compound, symmetry, system, functional, remark, result
ZrGeO4, P4/nbm, -, DFT-PBEsol, doubtful, hole mass (harmonic mean over directions) 2.543 m_e
ordered Ga0.75Al0.25P0.5As0.5, Pmm2, +1% strain applied along the [001] axis, PET-OMat-S (machine-learned potential), -, "energy relative to the unstrained cell 0.574 meV/atom; uniaxial stress, positive in tension 0.821 GPa"
Hf4ZrCN4, R3m, -, SevenNet-l3i5 (machine-learned potential), without LO-TO splitting, highest zone-center phonon 602 cm-1
ordered Na0.5Li0.5Cl, P4/mmm, (001) in-plane biaxial strain of -4.5%, DFT-PBE, doubtful, lowest optical phonon at the zone centre (negative if imaginary) -107.4 cm⁻¹